trigonal LaCuIn (space group P31m), Sn replacing In, 1 out of 9
functional: hybrid DFT (HSE06)
ΔE_sub: -0.33 eV